Computed values

Task: estimate the PBE result for Zn2SeTe (P3m1) (remark: doubtful: it includes the strain energy of another functional's geometry).
Answer: energy difference ΔE with respect to the P-4m2 phase 9.77 meV/atom